- NbScO4(110) (C2/m), 11.1 Å film: WC E_vac − E_CBM 3.73 eV
- AlAg2(100) (P4/nmm), 5.7 Å film: PBEsol D(E) averaged from about 0.2 eV below to about 0.2 eV above EF 0.309 states/eV per atom
- AlGaInN3 (P63mc): HSE12 calculated largest Eg near the Fermi energy 2.497 eV, calculated energy gap between occupied and unoccupied states 2.497 eV
- W4Nb5(110) (I4/mmm), 13.7 Å film: vdW-DF3-opt1 D(E) averaged from about 0.2 eV below to about 0.2 eV above EF 0.863 states/eV per atom
- SrPbBa2O4 (Cmmm): LDA (remark: doubtful: the cell and its end members may not have kept one structure) alloy formation enthalpy from the Cmmm parent compounds Ba3SrO4 and Pb3SrO4 -2.812 meV per atom
- Ru3NiAl4 (Pmmm), Ag substituting for Ni, 1 in 4: r2SCAN+SOC D(E) averaged from about 0.4 eV below to about 0.4 eV above EF 0.444 states/eV per atom
- Pt8V(110) (I4/mmm), 11.7 Å film: PBEsol E_surf 2.07 J/m^2
- MgCu2O3 (Pmmn): LDA (remark: doubtful: the cells may be in different spin or electronic states, so their differences needn't come from the stated change) D(E) averaged from about 0.4 eV below to about 0.4 eV above EF 0.356 states/eV per atom
- GaRhMg (P31m), Cd_Mg defect, 1 in 9: PBEsol D(E) averaged from about 0.4 eV below to about 0.4 eV above EF 0.383 states/eV per atom
- In3Ir (Cmcm), Hg_In defect (3-fold site), 1 in 18: r2SCAN cell parameter a 3.989 angstrom, lattice parameter b 9.679 angstrom, c-axis lattice parameter 8.658 angstrom, average of the 3 shortest interatomic distances from the doping site 2.912 angstrom, relative variation of the volume per atom -0.106 %
- Al2Zn2MgCa (P-3m1), Hg_Zn defect, 1 in 12: r2SCAN cell parameter a 4.412 angstrom, c-axis lattice parameter 7.115 angstrom, average of the 3 shortest interatomic distances from the doping site 2.627 angstrom, relative variation of the volume per atom 0.904 %
- MoTaSe4 (Pmma), nanosheet, 4 layers: rVV10 calculated energy gap 0.00 eV
- NiPt2Fe (P4/mmm), Co_Fe defect, 25% Co: PBEsol+DMFT maximum long-time d-shell magnetic moment in the paramagnetic phase 2.765 Bohr magnetons, instantaneous d-shell moment (maximum over sites) 2.946 Bohr magnetons
- Al2Co3Nb (P4/mmm), Ga_Al defect, 1 in 8: PBEsol substitution energy E_sub 0.48 eV
- Zn2Pt9Hf (P4/mmm), neutral V_Pt defect (site 4 of 4), 24-atom cell, from the pure elements: PBEsol formation energy 1.86 eV
- Al6NP4As (Pm), neutral V_Al defect (site 2 of 6), 24-atom cell, from the pure elements: PET-OMAD-S+D3(BJ) (machine-learned potential) formation energy 3.88 eV